Computed values

| Compound | Space group | System | Functional | Remark | Result |
|---|---|---|---|---|---|
| Sc2Rh4Zn2B | I4/mmm | - | HSE06 | - | density of states within about 0.4 eV of the Fermi level 0.293 states/eV per atom |
| Pt2SbSe3 | P-3 | Mn substituting for Sb, 1 in 6 | r2SCAN | - | density of states within about 0.4 eV of the Fermi level 0.354 states/eV per atom; spin polarisation near the Fermi level -1.65 %; net spin moment of the cell 4.554 μB; largest spin moment on one atom 4.547 μB |
| AgZn4 | I4/mmm | - | PBEsol | doubtful | density of states within about 0.4 eV of the Fermi level 0.264 states/eV per atom |
| Mg<sub>2</sub>Ir<sub>5</sub>GaB<sub>2</sub> (magnesium iridium gallium boride) | P4/mbm, tetragonal | In substitutional on Ga, 1 in 4 | PBEsol | doubtful | density of states within about 0.4 eV of the Fermi level 0.308 states/eV per atom |
| ordered PtS<sub>1.25</sub>Te<sub>0.75</sub> | Pm, monoclinic | neutral Pt vacancy (site 1 of 4), 24-atom cell | r²SCAN-L | - | density of states within about 0.4 eV of the Fermi level 0.365 states/eV per atom |
| Zr-Ir-Ga compound Zr<sub>4</sub>IrGa | P4/mcc, tetragonal | - | AM05 | - | density of states within about 0.4 eV of the Fermi level 1.223 states/eV per atom |
| α-Ti<sub>2</sub>O<sub>3</sub> | - | H substitutional on O, 16.7% H | MS0 | doubtful: the average over energy may be far from the value at the Fermi level itself, and can even change the other way | density of states within about 0.4 eV of the Fermi level 0.457 states/eV per atom |
| Mn-Rh-Ni-Ga compound MnRh<sub>4</sub>NiGa<sub>2</sub> | P4/mmm, tetragonal | Zn substitutional on Ni, 1 in 4 | PBEsol | - | density of states within about 0.4 eV of the Fermi level 0.734 states/eV per atom; spin polarisation near the Fermi level 11.45 %; net spin moment of the cell 21.64 μB; largest spin moment on one atom 3.465 μB |
| As1 Cu3 Se4 | I-42m, tetragonal | Bi substitutional on As, 1 in 4 | PBEsol | - | density of states within about 0.4 eV of the Fermi level 0.448 states/eV per atom |
| Ta5NbC6 | P-3m1 | neutral B interstitial, 48-atom cell | r2SCAN | - | density of states within about 0.4 eV of the Fermi level 0.293 states/eV per atom |
| Nb2 S4 Se4 Sn1 Ti1 | C2/m, monoclinic | - | rVV10 | - | density of states within about 0.4 eV of the Fermi level 0.433 states/eV per atom; energy of mixing from NbSnS2Se2 and NbTiS2Se2 in the P-3m1 structure 20.94 meV/atom |
| Fe-Co-Pd compound Fe<sub>2</sub>Co<sub>3</sub>Pd<sub>3</sub> | P-4m2, tetragonal | Rh substitutional on Co (next to 2 Co, 4 Fe and 6 Pd), 1 in 12 | PBEsol | - | density of states within about 0.4 eV of the Fermi level 0.865 states/eV per atom; spin polarisation near the Fermi level -49.69 %; net spin moment of the cell 46.65 μB; largest spin moment on one atom 3.078 μB |
| ordered Zr<sub>1.5</sub>Ti<sub>1.5</sub>Au | Pmm2, orthorhombic | neutral Au vacancy (site 2 of 2), 32-atom cell | vdW-DF3-opt2 | - | density of states within about 0.4 eV of the Fermi level 1.210 states/eV per atom |
| Bi2 Br1 O4 Pr1 | P4/mmm, tetragonal | - | PBEsol | - | density of states within about 0.4 eV of the Fermi level 0.741 states/eV per atom; spin polarisation near the Fermi level 96.20 %; largest spin moment on one atom 1.746 μB |
| Pd3Te | I-4 | - | HSE06 | - | density of states within about 0.4 eV of the Fermi level 0.289 states/eV per atom |
| CaPt<sub>2</sub>AuO<sub>6</sub> (calcium platinum gold oxide) | C2/m, monoclinic | Cl substitutional on O (3-fold site), 1 in 18 | r²SCAN-L | doubtful: the average over energy may be far from the value at the Fermi level itself, and can even change the other way | density of states within about 0.4 eV of the Fermi level 0.242 states/eV per atom |
| Zr3AlC | Cmcm | neutral Al-on-Zr antisite (14-fold site), 30-atom cell | PBEsol | - | density of states within about 0.4 eV of the Fermi level 0.703 states/eV per atom |
| Ru-Al compound Ru<sub>2</sub>Al<sub>3</sub> | I4/mmm, tetragonal | Fe substitutional on Al (next to 6 Al and 8 Ru), 1 in 15 | r²SCAN+rVV10 | - | density of states within about 0.4 eV of the Fermi level 0.307 states/eV per atom; spin polarisation near the Fermi level 0.94 %; net spin moment of the cell 3.135 μB; largest spin moment on one atom 3.157 μB |
| TiMo3S5Se3 | Cm | N substituting for Se (site 2 of 3), 1 in 6 | HSE06 | - | density of states within about 0.4 eV of the Fermi level 0.194 states/eV per atom |
| LaCoC<sub>2</sub> (lanthanum cobalt carbide) | Amm2, orthorhombic | Rh substitutional on Co, 1 in 8 | r2SCAN | - | density of states within about 0.4 eV of the Fermi level 0.382 states/eV per atom |
| Pt<sub>2</sub>Te<sub>3</sub> (platinum telluride) | R-3m, rhombohedral | Sb substitutional on Pt (next to 3 Pt and 3 Te), 1 in 16 | rVV10 | - | density of states within about 0.4 eV of the Fermi level 0.440 states/eV per atom |
| Ti-Nb-Cu compound TiNbCu | P4/nmm, tetragonal | - | LDA | - | density of states within about 0.4 eV of the Fermi level 0.882 states/eV per atom |
| As1 Sn2 Te1 | P-3m1, trigonal | - | LDA | - | density of states within about 0.4 eV of the Fermi level 0.465 states/eV per atom |
| Rh<sub>4</sub>NiSi<sub>2</sub> (rhodium nickel silicide) | R-3m, rhombohedral | neutral antisite Si on the Ni sublattice, 28-atom cell | PBEsol | - | density of states within about 0.4 eV of the Fermi level 0.618 states/eV per atom |
| Co-Sn compound Co<sub>3</sub>Sn<sub>2</sub> | C2/m, monoclinic | Sb substitutional on Sn (6-fold site), 1 in 12 | PBEsol | doubtful: it relaxed to a cell whose proportions differ from the given one's by over 8% | density of states within about 0.4 eV of the Fermi level 1.296 states/eV per atom; spin polarisation near the Fermi level -26.72 %; net spin moment of the cell 5.856 μB; largest spin moment on one atom 0.552 μB |
| Ba-Mg-Al compound BaMg<sub>9</sub>Al<sub>3</sub> | P-1, triclinic | - | r2SCAN | - | density of states within about 0.4 eV of the Fermi level 0.374 states/eV per atom |
| Lu-Au-In compound Lu<sub>2</sub>Au<sub>2</sub>In | P4/mbm, tetragonal | - | rMS-RPBEl | - | density of states within about 0.4 eV of the Fermi level 0.515 states/eV per atom |
| Be1 Cu2 Ge1 Se4 | I-42m, tetragonal | As substitutional on Se, 1 in 16 | HSE06 | - | density of states within about 0.4 eV of the Fermi level 0.135 states/eV per atom |
| Mn-Co-Al compound MnCo<sub>2</sub>Al | P4/mmm, tetragonal | neutral Al vacancy, 32-atom cell | r2SCAN | - | density of states within about 0.4 eV of the Fermi level 0.559 states/eV per atom; spin polarisation near the Fermi level 2.60 %; net spin moment of the cell 43.5 μB; largest spin moment on one atom 3.216 μB |
| V-Al compound V<sub>3</sub>Al | Cmmm, orthorhombic | - | PBEsol | - | density of states within about 0.4 eV of the Fermi level 1.162 states/eV per atom |
| YRu<sub>2</sub>Zn<sub>2</sub>C (yttrium ruthenium zinc carbide) | P4/mmm, tetragonal | - | PBEsol | - | density of states within about 0.4 eV of the Fermi level 0.477 states/eV per atom; shear modulus (Hill average) 90.73 GPa; Young's modulus (Hill average) 232.4 GPa; elastic constant C11 391.0 GPa; elastic constant C12 97.05 GPa; elastic constant C13 102.0 GPa |
| Ru3CoAl4 | P4/mmm | Pt substituting for Co, 1 in 4 | r²SCAN-L | - | density of states within about 0.4 eV of the Fermi level 0.655 states/eV per atom |